Calculated properties

| formula | symmetry | functional | average electron effective mass [mₑ] |
|---|---|---|---|
| La<sub>4</sub>Y<sub>2</sub>O<sub>9</sub> (lanthanum yttrium oxide) | No. 164 | r2SCAN+D3(BJ)-ATM | 1.17 |